Calculated properties

TiSi3O8 in P3m1, trigonal by BLYP (remark: doubtful) → mean electron mass 4.75 m_e